Crystal & Space group & System & Method & Remark & Result \\
\hline
CoSi2 & Fm-3m & Sb migration by the vacancy mechanism, on Si's site, paired with a vacancy of Si & DFT-r2SCAN & not checked against measurements; an upper bound; activation energies built on it missed their lab check & migration energy for three-dimensional diffusion 1.84 eV; maximum saddle-point energy of the dopant-moving jumps, with the lowest dopant–vacancy pair as zero 1.43 eV \\
rutile SnO₂ & - & defect pair of the Sn vacancy and Nb incorporated on the Sn sublattice, charge -2, spin 1/2, about C1 symmetry, nucleus: Nb with 6 O at 1.80 to 2.17 Å, part of the defect, 5.02 Å from the atom with the most spin & r2SCAN on HSE06 geometries & - & Voronoi spin population of the atom 0.000 electrons \\
acetic acid vapor adsorbed on unpassivated Au(111) & - & adsorbed as the whole molecule, 0.86 per square nanometre & r2SCAN+rVV10 & the real surface's reconstruction is left out & shortest O_ads–Au_surf bond distance 2.52 Å; largest adsorption-induced change in C-O bond length -0.026 Å; largest adsorption-induced change in O-H bond length 0.015 Å; maximum change in C–C bond length upon adsorption -0.001 Å \\
gas-phase conversion of W(CH₃)₆ to W(NH₂NH)(CH₃)₅ via protonolysis by N₂H₄ with release of CH₄ & - & - & r2SCAN-D4//ωB97X-D3(BJ) & the same calculation in ωB97M-V missed its lab check on activation energies & activation enthalpy at 298 K relative to the separated reactants on the singlet surface 46.9 kJ/mol \\
an In vacancy near the interface of amorphous HfO2 on amorphous In2O3 & - & 3.0 Å into the amorphous In2O3 from interface 1 & DFT-r2SCAN & one site in one model; a metastable level in HSE06; the glass itself may hold the carrier; includes a wider rearrangement of the stack; the same calculation in HSE06 missed its lab check & (+1/0) charge transition level above the VBM of amorphous In₂O₃ 0.75 eV; (0/-1) charge transition level above the VBM of amorphous In₂O₃ 0.68 eV; (-2/-3) charge transition level above the VBM of amorphous In₂O₃ 0.40 eV \\
a-GaZnO (Ga:Zn = 5:1) & - & O atom (neighbours Ga at 1.90 Å (which has 4 O), Ga at 1.94 Å (4 O), Zn at 2.00 Å (4 O), Zn at 2.22 Å (4 O); 2.38 Å from the defect) at an O vacancy with one H 2.4 Å away (charge -1; as H on metal; the missing O was bonded to 3 Ga; the metals nearest to the vacant site are Ga at 1.5 Å, Ga at 1.7 Å, Ga at 2.1 Å, Ga at 3.1 Å and Zn at 3.4 Å) & HSE06 ΔSCF on r2SCAN geometries & not checked against measurements; a learned potential made the glass; metals trap two of the electrons; without the cell's charged background, about 0.2 eV higher per unit of positive charge & O 1s chemical shift in binding energy, referenced to the average of all O sites in the defect-free film -0.69 eV \\
amorphous In-Ga-Zn-O (In:Ga:Zn = 1:4:1) & - & Ga atom (with a share of the trapped electrons; neighbours O at 1.88, 1.93 and 2.01 Å; nearest metal Zn at 2.54 Å; 1.52 Å from the defect) at an O vacancy (charge 0; the missing O was bonded to 1 In, 2 Ga and 1 Zn; nearest metals Ga at 1.5 Å, Zn at 1.8 Å, In at 2.3 Å, Ga at 2.8 Å and Zn at 3.1 Å) & DFT-r2SCAN & a learned potential made the glass & Δns in the atomic sphere relative to the same atom without the defect 0.18 \\
Al₂O₃/SiO₂ bilayer on (001) silicon & - & Si dangling bond (backed by three Si) (charge 0; spin moment 1 μB; 0.5 Å into the Si from the Si/SiO2 interface at the channel's upper face; nearest its centre are Si at 0.0 Å, Si at 2.4 Å and Si at 2.4 Å) in a stack & PBEsol on HSE06 geometries & atoms' shifts narrowly missed their lab check; one small model of the interface & initial-state shift in the 1s binding energy of one oxygen atom caused by the defect centered 4.2 Å away -0.01 eV \\
ordered Hf₀.₅Zr₀.₅O₂ & Pc & defect pair of Al incorporated on the Zr sublattice and Al incorporated on the Hf sublattice, polar orthorhombic phase, Hf and Zr in alternate (001) planes, charge -1, spin 1/2, about C1 symmetry, nucleus: Hf with 7 O at 2.00 to 2.42 Å, 2.42 Å from the atom with the most spin & DFT-HSE06 & this charge is never the stable one; the isotropic part lacks core polarization & isotropic hyperfine coupling constant of ¹⁷⁷Hf -10.9 MHz; ¹⁷⁷Hf dipolar HFC A_dip (A∥ = A_iso + 2A_dip) -0.39 MHz \\
gaseous InClBr2 & - & name: dibromochloroindium & binary-encounter-Bethe (BEB) theory on G0W0 levels//ωB97X-D3(BJ) & this method missed its lab check & maximum total electron ionization cross section σ_max 15.3 Å² \\
otherwise unpassivated AlAs(110) surface & - & reaction Al(CH3)2* → AlCH3* + CH3* (decomposition of an adsorbed fragment; the group's CH3 moves to a surface Al atom that is bonded to its site, and its Al atom bonds to a surface As atom that is two bonds from its site) at two bonded surface atoms (Al-CH3 and As-Al(CH3)2), surface cell area 1.36 nm² & transition-state theory on ωB97M-V//r2SCAN+rVV10 & r2SCAN+rVV10 missed its lab check on barriers; the surface rearranged as it relaxed; this method's largest rise lies between other states & log10(k/s⁻¹) from the start of the reaction path at 400 °C 11.0; log10(k/s⁻¹) from the start of the reaction path at 550 °C 11.4; log10(k/s⁻¹) from the start of the reaction path at 700 °C 11.7 \\
gas-phase dissociative electron attachment e⁻ + In(NH2)(NHtBu)2 → In(NH2)(NHtBu)⁻ + NHtBu & - & - & B2GP-PLYP-D3(BJ)//ωB97X-D3(BJ) & not checked against measurements & 0 K thermochemical limit for the reaction 0.94 eV \\